Simulation summary

With rigid-ion Morse (force field), we obtain for BaSrZrTiO$_{6}$ (Pmm2, No. 25) (remark: doubtful: the cell and its end members may not have kept one structure) an energy of mixing ΔE$_{mix}$ (reference states: Ba$_{2}$ZrTiO$_{6}$ and Sr$_{2}$ZrTiO$_{6}$, both in space group P4mm) of 1.152 meV/atom.